Within r²SCAN, rhombohedral Bi<sub>6</sub>O<sub>12</sub>Sb [R-3, rhombohedral] is found to have an unscreened intraband plasma energy of 1.32 eV, a lowest bare plasma energy over all polarisations of 1.17 eV, a lowest plasmon energy ħω_pl of 0.71 eV, a width of the transparent region above the plasmon frequency of 0.48 eV, a solar energy absorption of an opaque layer of 83 % and a visible light transmittance of a 10 nm film of 88 %.
Within r²SCAN, monoclinic Ca<sub>3</sub>CeP<sub>6</sub>Th<sub>2</sub> [C2/m, monoclinic] is found to have a r2SCAN band gap without spin-orbit coupling of 0.81 eV.
tetragonal FeRu<sub>2</sub>Si [P4/mmm, tetragonal] was studied in r²SCAN, where its d<sub>NN</sub>(Ru–Si) equals 2.51 Å and its d<sub>NN</sub>(Ru–Fe) equals 2.59 Å.
Within r²SCAN, monoclinic HoKO<sub>12</sub>P<sub>4</sub> [C2/c, monoclinic] is found to have an O 2p orbital occupancy per atom of 5.0 and a mean energy of the filled oxygen 2p states measured from the valence band edge of -2.90 eV.
tetragonal AgCaFSe [P4/nmm, tetragonal] was studied in r²SCAN, where its band gap pressure coefficient equals 43.2 meV/GPa, its theoretical bandgap volume deformation potential α<sub>V</sub> equals -2.85 eV, its theoretical hydrostatic deformation potential of the lowest direct gap (dE/d ln V) equals -2.85 eV and its bulk modulus under hydrostatic loading equals 65.8 GPa.
La2AgZn16 [R3m] was studied in r²SCAN, where its Fermi-level DOS projected onto La 5d orbitals (per eV per La atom) equals 0.90, its Fermi-level DOS projected onto La 4f orbitals (per eV per La atom) equals 0.10, its Fermi-level DOS projected onto Ag 4d orbitals (per eV per Ag atom) equals 0.038 and its Fermi-level DOS projected onto Zn 3d orbitals (per eV per Zn atom) equals 0.006.
Within r²SCAN, orthorhombic B<sub>7</sub>RuSc<sub>3</sub> [Cmcm, orthorhombic] is found to have a Re(ε) at 633 nm of 9.5 and an imaginary part of the dielectric function at 633 nm of 15.
rhombohedral NiRhSb<sub>2</sub>Ti<sub>2</sub> [R3m, rhombohedral] was studied in r²SCAN, where its bulk resistivity times mean free path along the axis where the product is largest equals 190 ×10⁻¹⁶ Ω m².
Within r²SCAN+rVV10, orthorhombic GdK<sub>3</sub>P<sub>2</sub> [Ibam, orthorhombic] is found to have a m<sub>e</sub>* of 0.47 mₑ.
Within r²SCAN, hexagonal AlPd<sub>5</sub> [P-62m, hexagonal] is found to have a Pd 4d orbital occupancy per atom of 9.3, a palladium 4d band centre (filled states only, Fermi level at zero) of -2.64 eV, an Al 3p orbital occupancy per atom of 1.9 and an aluminum 3p band centre (filled states only, Fermi level at zero) of -3.78 eV.
orthorhombic As<sub>4</sub>Ba<sub>2</sub>Rh<sub>5</sub> [Fmmm, orthorhombic] was studied in r²SCAN, where its barium electric field gradient (V<sub>zz</sub>) equals 9.54 ×10²¹ V/m², its η<sub>Q</sub>(Ba) equals 0.63, its absolute value of the nuclear quadrupole coupling constant of barium equals 54.4 MHz, its frequency of the uppermost Ba NQR line equals 29.0 MHz, its arsenic electric field gradient (V<sub>zz</sub>) equals -8.04 ×10²¹ V/m² and its η<sub>Q</sub>(As) equals 0.21.
Within r²SCAN+rVV10, monoclinic AsPtS<sub>4</sub> [C2/m, monoclinic] is found to have a single-crystal elastic constant C44 of 51.0 GPa, a single-crystal elastic constant C55 of 14.0 GPa, a single-crystal elastic constant C66 of 7.3 GPa, a single-crystal elastic constant C15 of -2.6 GPa, a single-crystal elastic constant C25 of -2.7 GPa and a single-crystal elastic constant C35 of -14.1 GPa.